DFT results

r²SCAN run on diamond-cubic germanium, S_Ge-O_i, at the measured lattice, charge +2, Cs symmetry, atom: the defect's S, with 4 Ge and 1 O as neighbours finished: largest eigenvalue of the on-site force-constant matrix (all other atoms held fixed) = 9.96 eV/Å², intermediate principal value of the onsite force-constant tensor Φii (all other atoms clamped) = 5.45 eV/Å², smallest eigenvalue of the on-site force-constant matrix with all other atoms held fixed = 4.88 eV/Å²
r²SCAN run on wurtzite aluminium nitride (P63mc, hexagonal), Y_Al-N_i, charge -1, Cs symmetry, atom: the defect's N, with 1 N, 2 Al and 1 Y as neighbours finished: largest eigenvalue of the on-site force-constant matrix (all other atoms held fixed) = 45.0 eV/Å², intermediate principal value of the onsite force-constant tensor Φii (all other atoms clamped) = 17.1 eV/Å², smallest eigenvalue of the on-site force-constant matrix with all other atoms held fixed = 12.7 eV/Å²
r²SCAN run on cubic C (carbon) (Fd-3m, cubic), N_C-H_i, charge +1, C3v symmetry, atom: the defect's N, with 1 H and 3 C as neighbours finished: largest eigenvalue of the on-site force-constant matrix (all other atoms held fixed) = 52.3 eV/Å², intermediate principal value of the onsite force-constant tensor Φii (all other atoms clamped) = 41.4 eV/Å², smallest eigenvalue of the on-site force-constant matrix with all other atoms held fixed = 39.8 eV/Å²
r²SCAN run on HfSiO4 (I41/amd), P on Si's site next to P on Si's site, charge 0, C1 symmetry, atom: the defect's P with the longer distance to its nearest O, with 3 O and 1 Si as neighbours (remark: the structure may be metastable in r2SCAN) finished: largest eigenvalue of the on-site force-constant matrix (all other atoms held fixed) = 59.8 eV/Å², intermediate principal value of the onsite force-constant tensor Φii (all other atoms clamped) = 39.0 eV/Å², smallest eigenvalue of the on-site force-constant matrix with all other atoms held fixed = 36.3 eV/Å²
r²SCAN run on orthorhombic HfO2 (hafnium(IV) oxide) (Pca21, orthorhombic), F_O-H_i, charge -2, at a 3-fold site of O, C1 symmetry, atom: the defect's F, with 1 H, 3 Hf and 5 O as neighbours finished: largest eigenvalue of the on-site force-constant matrix (all other atoms held fixed) = 11.9 eV/Å², intermediate principal value of the onsite force-constant tensor Φii (all other atoms clamped) = 8.66 eV/Å², smallest eigenvalue of the on-site force-constant matrix with all other atoms held fixed = 5.30 eV/Å²
r²SCAN run on zinc-blende indium monophosphide (F-43m, cubic), N_P-Si_In, charge +1, C3v symmetry, atom: the defect's N, with 1 Si and 3 In as neighbours finished: largest eigenvalue of the on-site force-constant matrix (all other atoms held fixed) = 15.6 eV/Å², intermediate principal value of the onsite force-constant tensor Φii (all other atoms clamped) = 6.22 eV/Å², smallest eigenvalue of the on-site force-constant matrix with all other atoms held fixed = 6.20 eV/Å²
r²SCAN run on zinc-blende ZnS, Cl_S-H_i, charge 0, C2v symmetry, atom: the defect's Cl, with 4 Zn and 1 H as neighbours finished: largest eigenvalue of the on-site force-constant matrix (all other atoms held fixed) = 7.41 eV/Å², intermediate principal value of the onsite force-constant tensor Φii (all other atoms clamped) = 5.89 eV/Å², smallest eigenvalue of the on-site force-constant matrix with all other atoms held fixed = 1.57 eV/Å²
r²SCAN run on 3C-carborundum (F-43m, cubic), B_C-B_Si, 3C polytype, charge 0, C3v symmetry, atom: the defect's B nearest to Si, with 3 Si as neighbours finished: largest eigenvalue of the on-site force-constant matrix (all other atoms held fixed) = 26.5 eV/Å², intermediate principal value of the onsite force-constant tensor Φii (all other atoms clamped) = 26.4 eV/Å², smallest eigenvalue of the on-site force-constant matrix with all other atoms held fixed = 6.80 eV/Å²
r²SCAN run on cubic diindium trioxide, Na_In, charge -2, S6 symmetry, atom: the defect's Na, with 6 O as neighbours finished: largest eigenvalue of the on-site force-constant matrix (all other atoms held fixed) = 5.92 eV/Å², intermediate principal value of the onsite force-constant tensor Φii (all other atoms clamped) = 5.91 eV/Å², smallest eigenvalue of the on-site force-constant matrix with all other atoms held fixed = 3.10 eV/Å²
r²SCAN run on zinc-blende CdTe (F-43m), Cl on Te's site next to Na on Cd's site, charge 0, C3v symmetry, atom: the defect's Na, with 1 Cl and 3 Te as neighbours (remark: the cell may be too small) finished: largest eigenvalue of the on-site force-constant matrix (all other atoms held fixed) = 2.90 eV/Å², intermediate principal value of the onsite force-constant tensor Φii (all other atoms clamped) = 1.80 eV/Å², smallest eigenvalue of the on-site force-constant matrix with all other atoms held fixed = 1.79 eV/Å²
r²SCAN run on 2H-moly disulfide (P63/mmc, hexagonal), Va_S-H_i, 2H polytype, at the measured lattice, charge -1, C3v symmetry, atom: the defect's H, with 3 Mo and 1 S as neighbours finished: largest eigenvalue of the on-site force-constant matrix (all other atoms held fixed) = 4.61 eV/Å², intermediate principal value of the onsite force-constant tensor Φii (all other atoms clamped) = 1.09 eV/Å², smallest eigenvalue of the on-site force-constant matrix with all other atoms held fixed = 1.05 eV/Å², ΔZPE (H − D, harmonic approximation) = 40 meV
r²SCAN run on 2H-tungsten(IV) selenide, O_Se-P_Se, 2H polytype, at the measured lattice, charge -1, C3v symmetry, atom: the defect's P, with 3 W and 1 O as neighbours finished: largest eigenvalue of the on-site force-constant matrix (all other atoms held fixed) = 18.0 eV/Å², intermediate principal value of the onsite force-constant tensor Φii (all other atoms clamped) = 11.1 eV/Å², smallest eigenvalue of the on-site force-constant matrix with all other atoms held fixed = 10.9 eV/Å²